Simulation summary

When 4H-SiC covered by a-Si0.9Tm0.1O1.95 is calculated with r2SCAN with hybrid band edges (remark: a learned potential made the glass; 4f levels left out), the valence-edge offset (hole barrier) is 3.05 eV.